Simulation summary

Within r2SCAN+rVV10, Ga<sub>2</sub>SiGeTe<sub>2</sub> (space group Cm, #8) is found to have a density of 5.059 g/cm³, a mean distance to the nearest neighbour of 2.486 Å, a mean distance from Ge to its 4 nearest neighbours of 2.435 Å and a mean distance from Si to its 4 nearest neighbours of 2.424 Å.
Within DFT (PBEsol), SrCu<sub>2</sub>GaSn (space group Imm2, #44) is found to have a density of 6.745 g/cm³, a mean distance to the nearest neighbour of 2.648 Å, a lattice constant a of 4.246 Å, a lattice constant b of 4.247 Å, a lattice constant c of 11.01 Å and a mean distance from the Cu site to its first shell of neighbours of 2.717 Å.
Within DFT (r2SCAN), Mg3ZnS2Se2 (space group C2) is found to have a density of 3.174 g/cm³, a mean distance to the nearest neighbour of 2.422 Å, a lattice constant a of 12.77 Å, a lattice constant b of 5.744 Å, a lattice constant c of 5.738 Å and a β of the conventional cell of 116.4 °.
Within DFT (r2SCAN), Ta<sub>2</sub>SbAsO<sub>10</sub> (space group P-4, #81) is found to have a density of 6.657 g/cm³, a mean distance to the nearest neighbour of 1.792 Å, a lattice constant a of 6.738 Å, a lattice constant c of 3.948 Å, a mean distance from As to its 4 nearest neighbours of 1.695 Å and a mean distance from Sb to its 4 nearest neighbours of 1.850 Å.
MgY<sub>3</sub>N (space group Pm-3m, #221) (-3% biaxial strain in the (001) plane) was studied in DFT (r2SCAN), where its density equals 4.537 g/cm³, its mean distance to the nearest neighbour equals 2.588 Å, its shortest distance from Mg to its first shell of neighbours equals 3.347 Å, its longest distance from Mg to its first shell of neighbours equals 3.436 Å and its strain normal to the (001) plane equals 2.107 %.
Within DFT (r2SCAN), SnPb<sub>4</sub>SeTe<sub>4</sub> (space group C2/m, #12) is found to have a density of 7.682 g/cm³, a mean distance to the nearest neighbour of 3.154 Å, a lattice constant a of 15.08 Å, a lattice constant b of 4.547 Å, a lattice constant c of 11.13 Å and a β of the conventional cell of 119.5 °.
Within DFT (r2SCAN), CaAuMgSi<sub>2</sub> (space group I-4m2, #119) is found to have a density of 5.469 g/cm³, a mean distance to the nearest neighbour of 2.611 Å, a lattice constant a of 4.207 Å, a lattice constant c of 10.90 Å and a mean distance from the Au site to its 8 nearest neighbours of 2.800 Å.
YPt<sub>2</sub>Al<sub>3</sub> (space group P6/mmm, #191) was studied in DFT (r2SCAN), where its density equals 8.888 g/cm³, its mean distance to the nearest neighbour equals 2.686 Å, its lattice constant a equals 5.377 Å, its lattice constant c equals 4.178 Å and its mean distance from the Pt site to its 6 nearest neighbours equals 2.603 Å. In experiments on YPt2Al3 (YPt2Al3 type, Cmmm), the density is 8.93 g/cm³ (single crystal, X-ray density, single-crystal XRD).